Simulation summary

Within r2SCAN meta-GGA, Bi₂GeO₅ (space group Cm) (remark: without LO-TO splitting) is found to have a maximum zone-center phonon frequency (no LO-TO splitting) of 755 1/cm.
P2S3 (space group Pmn21) (at 300 K) was studied in r2SCAN+rVV10, where its ω at 50% κph accumulation equals 71 1/cm and its ω at 90% κph accumulation equals 195 1/cm.
Mobile holes (h⁺) in Sn₂S₃ (space group P2₁/m) was studied in HSE06+SOC, where its Seebeck coefficient at 600 K and a carrier concentration of 1e+18 cm⁻³ equals 547 uV/K, its Seebeck coefficient at 600 K and a carrier concentration of 1e+19 cm⁻³ equals 352 uV/K, its Seebeck coefficient at 600 K and a carrier concentration of 1e+20 cm⁻³ equals 177 uV/K and its Seebeck coefficient at 600 K and a carrier concentration of 1e+21 cm⁻³ equals 81 uV/K.
Within HSE06+SOC, antiperovskite Sr₃SbN is found to have an intrinsic carrier density at 600 K of 6.3e+15 per cm³ and an intrinsic carrier density at 900 K of 2.1e+17 per cm³.
Within r2SCAN meta-GGA, GaCu₂BSe₄ (space group I4̄) is found to have a frequency of the strongest IR mode of 532 1/cm, an intensity of the strongest IR band of 682 km/mol, a summed IR intensity ΣI_IR of 1575 km/mol and a maximum polar LO phonon wavenumber of 543 1/cm.
Within r2SCAN meta-GGA, RuCa₂O₄ (space group P2₁/c) is found to have an average phonon frequency of the Ca atoms of 205 1/cm, an average phonon frequency of the Ru atoms of 252 1/cm and an average phonon frequency of the O atoms of 391 1/cm.
Within HSE06 hybrid DFT, Mg2(AsO4)F (space group Cc) is found to have an optical permittivity ε_opt of 2.58, a real part of the refractive index of 1.61, a birefringence magnitude of 0.027, a normal-incidence reflectance below the band gap of 0.054 and an electronic part of the polarisability (αel) of 7.69 Å³ per formula unit.
Within r2SCAN meta-GGA, scheelite-type HfGeO₄ (absolute temperature 300 K) is found to have a median mean free path of heat-carrying phonons of 57 nm, a median phonon group velocity (heat-carrying modes) of 3.2 km/s and a median heat-carrier lifetime of 16 ps.